Crystal & System & Method & Calculated minimum vertical band gap [eV] \\
\hline
Al2SeS & sheet & HSE06@PBE & 3.469 \\